Calculated properties

In the lab, CaMoO3 (Pnma) shows a formation enthalpy of -1238 kJ/mol, or -2.566 eV/atom. Within r2SCAN+U, CaMoO$_{3}$ in P2$_{1}$/c is found to have a ΔE$_{f}$ of -2.64 eV atom⁻¹.

Within r2SCAN+U, CrVMo2O6 in R3, No. 146 is found to have a ΔE$_{f}$ of -2.16 eV atom⁻¹.

Within r2SCAN+U, Na$_{2}$MnGeO$_{4}$ in Pc is found to have a ΔE$_{f}$ of -2.02 eV atom⁻¹.

CuCdVO$_{4}$ in Cmcm was studied in r²SCAN, where its ΔE$_{f}$ equals -1.79 eV atom⁻¹.

Within r2SCAN+U, MnTiF6 in Fm-3m is found to have a ΔE$_{f}$ of -3.41 eV atom⁻¹.

KInO in C2/m was studied in r2SCAN+rVV10, where its ΔE$_{f}$ equals -1.29 eV atom⁻¹.

Experiment gives Ag2O2 (P21/c) a formation enthalpy of -5.8 kcal/mol (298 K). Within r²SCAN, silver(II) oxide (AgO) in P4$_{2}$/mmc is found to have a ΔE$_{f}$ of -0.15 eV atom⁻¹.

Ba4CaCu3O9 in Pm-3n was studied in r²SCAN, where its ΔE$_{f}$ equals -2.08 eV atom⁻¹.

Within r2SCAN+U, Fe$_{3}$Si$_{2}$O$_{8}$ in P2$_{1}$/c is found to have a ΔE$_{f}$ of -2.28 eV atom⁻¹.

Within r²SCAN, AlVO4 in P63mc is found to have a ΔE$_{f}$ of -2.82 eV atom⁻¹.

In experiments on Ca2B2O5 (P21/c), the formation enthalpy is -2734.4 kJ/mol, or -3.1489 eV/atom (298 K). Within r²SCAN, calcium pyroborate (Ca$_{2}$B$_{2}$O$_{5}$) in P2$_{1}$/c is found to have a ΔE$_{f}$ of -3.07 eV atom⁻¹.

Within r²SCAN, Hf2Al3C4 in P63/mmc is found to have a ΔE$_{f}$ of -0.62 eV atom⁻¹.